Crystal  Case  Theory  Remark  Initial-state ΔBE(O 1s) vs. the O mean in the defect-free film [eV]  O 1s BE shift (initial state only, same atom, defective minus pristine) [eV]
amorphous InGaZnO4 of low density (5.24 g/cm³)  O atom (bonded to 2 Ga and 1 Zn; to 2 Ga and 2 Zn without the defect; 2.44 Å from the defect) at an O vacancy holding two H (charge +2; as one H on metal and a hydroxyl; the missing O was bonded to 2 Ga and 1 Zn; nearest metals Ga at 1.7 Å, Ga at 1.9 Å, In at 4.0 Å, Ga at 4.0 Å and Zn at 4.2 Å)  r²SCAN  not checked against measurements; a learned potential made the glass; without the cell's charged background, about 0.2 eV higher per unit of positive charge; with the core hole its sign may differ  0.45  0.10